Simulation summary

Q: What does r2SCAN+rVV10 give for an F atom (bonded to B; one of 2 alike) of intact adsorbed BF3 on monoclinic HfO$_2$ ($\bar{1}$11) surface after fluorination (18.3 × 10¹⁴ F atoms/cm²) (coverage 0.76 per nm²) (remark: the surface is metastable, as it has a lower form; a bond of the surface opens)?
A: The d_F-B is 1.32 Å and the z coordinate relative to the highest non-hydrogen atom of the slab without adsorbate is 1.3 Å.